Ni2CuZn3 (P4/mmm)
functional: MACE-MPA-0 (machine-learned potential)
bulk modulus: 132 GPa

rutile GeO2 (P42/mnm), neutral Li interstitial, 24-atom cell, O-rich
functional: MACE-MPA-0+D3(BJ) (machine-learned potential)
E_f: -0.79 eV

monoclinic HfO2 (P21/c), Bi substituting for Hf, 1 in 8
functional: DFT (PBE)
total spin moment m_s of the cell: 1 μ_B
largest local spin magnetic moment μ_spin: 0.118 μ_B

B20 MnSi (001) surface (P2_13, cubic), 6.7 Å thin film
functional: BLYP
vacuum work function: 3.75 eV